Within transition-state theory on rev-vdW-DF2//r2SCAN+rVV10, bis(tert-butylimido)bis(dimethylamido)molybdenum adsorbed on a full inhibitor layer of butanethiol (bound by BuSH → C4H9S* + ½ H2; 6.1 per nm²) on clean W(110) (at a gas pressure of 10 Pa, in a 1.48 nm² simulation cell) (remark: not checked against measurements; with estimated vibrations) is found to have a log10(equilibrium coverage) of the molecularly adsorbed species at 250 °C, as a fraction of sites and with reactions neglected of -11.8.
Bis(cyclopentadienyl)nickel adsorbed on a full inhibitor layer of (dimethylamino)trimethylsilane (bound by SiMe3(NMe2) + H* → SiC3H9* + C2H7N; 2.8 per nm²), less one molecule per cell, on amorphous SiO2 with 4.1 OH/nm² (at a gas pressure of 10 Pa, in a 1.45 nm² simulation cell) was studied in transition-state theory on HSE06-D3(BJ)//r2SCAN+rVV10 (remark: not checked against measurements; one patch of a glass that a learned potential made; the slab has a lower form; with estimated vibrations), where its log10(equilibrium coverage) of the molecularly adsorbed species at 250 °C, as a fraction of sites and with reactions neglected equals -5.8.
Within transition-state theory on optB88-vdW//r2SCAN+rVV10, dicarbonyl(cyclopentadienyl)cobalt adsorbed on a full inhibitor layer of aniline (bound by aniline → C6H6N* + ½ H2; 2.0 per nm²) on clean Co(0001) (at a gas pressure of 10 Pa, in a 1.47 nm² simulation cell) (remark: not checked against measurements; the inhibitors move aside, over an unknown barrier; with estimated vibrations) is found to have a log10(equilibrium coverage) of the molecularly adsorbed species at 250 °C, as a fraction of sites and with reactions neglected of -5.0.
Within transition-state theory on rev-vdW-DF2//r2SCAN+rVV10, bis(ethylbenzene)molybdenum adsorbed on bare amorphous HfO2 (1.19 nm² cell, gas at 10 Pa) (remark: this method missed its lab check on desorption; crowded by its periodic images; one patch of a glass that a learned potential made) is found to have a log10(equilibrium coverage) of the molecularly adsorbed species at 250 °C, as a fraction of sites and with reactions neglected of -3.3.
Tricarbonyl(1,3-cyclohexadiene)ruthenium adsorbed on a full inhibitor layer of pyridine (bound by pyridine → C5H4N* + ½ H2; 4.7 per nm²), less one molecule per cell, on bare Cu(111) (1.48 nm² cell, gas at 10 Pa) was studied in transition-state theory on rev-vdW-DF2//r2SCAN+rVV10 (remark: not checked against measurements; with estimated vibrations), where its log10(equilibrium coverage) of the molecularly adsorbed species at 250 °C, as a fraction of sites and with reactions neglected equals -9.5.
Within transition-state theory on rev-vdW-DF2//r2SCAN+rVV10, H2 adsorbed on amorphous MoO3 with 4.1 OH per nm² (a model of molybdenum's native oxide), carrying the product of Ru(PhEt)(Et-chd) → Ru(PhEt)* + Et-chd (at a gas pressure of 10 Pa, in a 1.46 nm² simulation cell) (remark: not checked against measurements; a structure isn't fully relaxed; includes a rearrangement of the surface; its electronic state is in doubt; one patch of a glass that a learned potential made; the precursor's own reaction is doubtful) is found to have a log10(equilibrium coverage) of the molecularly adsorbed species at 250 °C, as a fraction of sites and with reactions neglected of -11.1.
RuO4 adsorbed on a full inhibitor layer of benzaldehyde (bound by benzaldehyde → benzaldehyde*; 2.2 per nm²) on bare TiN(100) (1.78 nm² cell, gas at 10 Pa) was studied in transition-state theory on rev-vdW-DF2//r2SCAN+rVV10 (remark: not checked against measurements; its electronic state is in doubt; with estimated vibrations), where its log10(equilibrium coverage) of the molecularly adsorbed species at 250 °C, as a fraction of sites and with reactions neglected equals 0.0.
Bis(ethylcyclopentadienyl)ruthenium adsorbed on a full inhibitor layer of phenol (bound by phenol → C6H5O* + H*; 1.7 per nm²), less one molecule per cell, on amorphous Si3N4 with 4.3 NH2 and 4.3 NH per nm² (1.16 nm² cell, gas at 10 Pa) was studied in transition-state theory on rev-vdW-DF2//r2SCAN+rVV10 (remark: not checked against measurements; one patch of a glass that a learned potential made; the slab has a lower form; with estimated vibrations), where its log10(equilibrium coverage) of the molecularly adsorbed species at 250 °C, as a fraction of sites and with reactions neglected equals -4.5.
Tricarbonyl(2,3-dimethylbutadiene)ruthenium adsorbed on (0001)-oriented wurtzite ZnO with a hydroxyl-terminated surface carrying 5.6 bridged OH groups/nm² (at a gas pressure of 10 Pa, in a 1.08 nm² simulation cell) was studied in transition-state theory on r2SCAN+rVV10 (remark: not checked against measurements; a lower, reacted state exists; the polar slab has an unscreened field), where its log10(equilibrium coverage) of the molecularly adsorbed species at 250 °C, as a fraction of sites and with reactions neglected equals -6.6.
MoO2Cl2 adsorbed on a full inhibitor layer of octylphosphonic acid (bound by OctPO3H2 → OctPO3H2*; 4.5 per nm²) on amorphous Al2O3 with 7.2 OH/nm² (at a gas pressure of 10 Pa, in a 1.11 nm² simulation cell) was studied in transition-state theory on ωB97M-V//r2SCAN+rVV10 (remark: not checked against measurements; one patch of a glass that a learned potential made; the reference layer relaxed to a lower form; the slab has a lower form; with estimated vibrations), where its log10(equilibrium coverage) of the molecularly adsorbed species at 400 °C, as a fraction of sites and with reactions neglected equals -10.0.
Within transition-state theory on optB88-vdW//r2SCAN+rVV10, tris(acetylacetonato)iridium adsorbed on clean Ru(0001) (at a gas pressure of 10 Pa, in a 1.57 nm² simulation cell) (remark: not checked against measurements; crowded by its periodic images; the adsorbed molecule has a nearly broken bond) is found to have a log10(equilibrium coverage) of the molecularly adsorbed species at 250 °C, as a fraction of sites and with reactions neglected of 0.0.
H2 adsorbed on Cu2O(100) with 5.6 bridging OH per nm² (a model of copper's native oxide), carrying the product of Ru(C6H6)(chd) → C12H13Ru* + H* (by C-H scission, and then H2O leaves to the gas, taking the surface's OH with it) (1.43 nm² cell, gas at 10 Pa) was studied in transition-state theory on HSE06-D3(BJ)//r2SCAN+rVV10 (remark: not checked against measurements; the precursor's own reaction is doubtful), where its log10(equilibrium coverage) of the molecularly adsorbed species at 250 °C, as a fraction of sites and with reactions neglected equals -7.7.
MoCl5 adsorbed on a full inhibitor layer of butanethiol (bound by BuSH + NH2* → C4H9S* + NH3; 3.4 per nm²), less one molecule per cell, on NH2/H-terminated Si(100)-(2×1) (one of each per dimer, all NH2 on the same side of the dimer row) (at a gas pressure of 10 Pa, in a 1.18 nm² simulation cell) was studied in transition-state theory on r2SCAN+rVV10 (remark: not checked against measurements; with estimated vibrations), where its log10(equilibrium coverage) of the molecularly adsorbed species at 400 °C, as a fraction of sites and with reactions neglected equals -5.8.
Within transition-state theory on r2SCAN+rVV10, MoO2Cl2 adsorbed on a full inhibitor layer of pinacolborane (bound by HBpin → BC6H12O2* + ½ H2; 2.6 per nm²) on clean Mo(110) (at a gas pressure of 10 Pa, in a 1.54 nm² simulation cell) (remark: not checked against measurements; the adsorbed precursor is ionized, so this holds only at about one per cell; with estimated vibrations) is found to have a log10(equilibrium coverage) of the molecularly adsorbed species at 400 °C, as a fraction of sites and with reactions neglected of -5.4.
Within transition-state theory on r2SCAN+rVV10, MoO2Cl2 adsorbed on a full inhibitor layer of butylphosphonic acid (bound by BuPO3H2 → PC4H10O3* + ½ H2; 4.8 per nm²) on clean Pt(111) (at a gas pressure of 10 Pa, in a 1.67 nm² simulation cell) (remark: not checked against measurements; with estimated vibrations) is found to have a log10(equilibrium coverage) of the molecularly adsorbed species at 400 °C, as a fraction of sites and with reactions neglected of -7.9.
H2 adsorbed on amorphous TiO2 with 4.1 OH per nm², carrying the product of O-H* + Ru(C6H6)(chd) → O-Ru(C6H6)(chd·H)* (1.46 nm² cell, gas at 10 Pa) was studied in transition-state theory on optB88-vdW//r2SCAN+rVV10 (remark: not checked against measurements; one patch of a glass that a learned potential made), where its log10(equilibrium coverage) of the molecularly adsorbed species at 250 °C, as a fraction of sites and with reactions neglected equals -7.4.
Within transition-state theory on optB88-vdW//r2SCAN+rVV10, tricarbonyl(trimethylenemethane)ruthenium adsorbed on 4H-SiC(0001):H (one Si–H bond per topmost Si) (at a gas pressure of 10 Pa, in a 0.98 nm² simulation cell) (remark: not checked against measurements; on the hexagonally stacked one of this polytype's two terraces) is found to have a log10(equilibrium coverage) of the molecularly adsorbed species at 250 °C, as a fraction of sites and with reactions neglected of -9.2.
Within transition-state theory on rev-vdW-DF2//r2SCAN+rVV10, tetrakis(dimethylamido)hafnium adsorbed on a full inhibitor layer of 3-hexyne (bound by hexyne + H* → C6H11*; 2.8 per nm²) on (0001) surface of wurtzite CoO bearing 5.7 bridging OH groups per square nanometre, representing cobalt native oxide (at a gas pressure of 10 Pa, in a 1.40 nm² simulation cell) (remark: not checked against measurements; this method nearly closes the oxide's gap; with estimated vibrations) is found to have a log10(equilibrium coverage) of the molecularly adsorbed species at 250 °C, as a fraction of sites and with reactions neglected of -11.4.
Within transition-state theory on HSE06-D3(BJ)//r2SCAN+rVV10, H2 adsorbed on hydroxylated monoclinic ZrO2(-111), with 4.5 bridging OH per nm², carrying the product of Mo(C6H6)2 → Mo(C6H6)* + C6H6 (at a gas pressure of 10 Pa, in a 1.33 nm² simulation cell) (remark: not checked against measurements; the precursor's own reaction is doubtful) is found to have a log10(equilibrium coverage) of the molecularly adsorbed species at 250 °C, as a fraction of sites and with reactions neglected of -7.5.
Within transition-state theory on rev-vdW-DF2//r2SCAN+rVV10, HfCl4 adsorbed on a full inhibitor layer of (dimethylamino)trimethylsilane (bound by SiMe3(NMe2) + H* → SiC3H9* + C2H7N; 3.3 per nm²) on Si0.5Ge0.5(100) with OH on the Si end and H on the Ge end of each dimer, placed on alternate sides of the row (at a gas pressure of 10 Pa, in a 1.22 nm² simulation cell) (remark: not checked against measurements; one random arrangement of the alloy; with estimated vibrations) is found to have a log10(equilibrium coverage) of the molecularly adsorbed species at 250 °C, as a fraction of sites and with reactions neglected of -10.6.
MoCl5 adsorbed on a full inhibitor layer of 3-hexyne (bound by hexyne + H* → C6H11*; 2.7 per nm²), less one molecule per cell, on amorphous WO3 slab with a surface OH density of 4.1 per nm², modeling the native oxide on tungsten (at a gas pressure of 10 Pa, in a 1.46 nm² simulation cell) was studied in transition-state theory on rev-vdW-DF2//r2SCAN+rVV10 (remark: not checked against measurements; one patch of a glass that a learned potential made; with estimated vibrations), where its log10(equilibrium coverage) of the molecularly adsorbed species at 400 °C, as a fraction of sites and with reactions neglected equals -9.4.
H2 adsorbed on amorphous Ta2O5 with 4.7 OH per nm², carrying the product of O-H* + MoO2Br2 → O-MoO2Br* + HBr (1.27 nm² cell, gas at 10 Pa) was studied in transition-state theory on optB88-vdW//r2SCAN+rVV10 (remark: not checked against measurements; one patch of a glass that a learned potential made; the precursor's own reaction is doubtful; the reference surface relaxed to a lower form; the slab has a lower form), where its log10(equilibrium coverage) of the molecularly adsorbed species at 250 °C, as a fraction of sites and with reactions neglected equals -6.8.
Within transition-state theory on optB88-vdW//r2SCAN+rVV10, MoF6 adsorbed on bare (010) surface plane of NiSi (Pnma indexing, shortest cell edge along b) (at a gas pressure of 10 Pa, in a 1.13 nm² simulation cell) (remark: not checked against measurements; a lower, reacted state exists; the adsorbed molecule has a nearly broken bond; the slab has a lower form) is found to have a log10(equilibrium coverage) of the molecularly adsorbed species at 250 °C, as a fraction of sites and with reactions neglected of 0.0.